We ran r2SCAN on HSE06 geometries on a boron–oxygen defect pair (B_N–O_N) in h-boron nitride (at the measured lattice, charge 0, spin 1/2, about C1 symmetry, nucleus: B with 2 N at 1.44 to 1.46 Å and 1 B at 1.57 Å, 1.57 Å from the atom with the most spin) and found that its ¹¹B quadrupolar coupling constant CQ is 4.50 MHz and its net spin within the atom's Voronoi cell is 0.075 electrons.